Calculated properties

Calculations on aluminum chloride (AlCl₃) (R-3) with GW (G₀W₀@PBE) yield a calculated band-gap energy of 8.15 eV.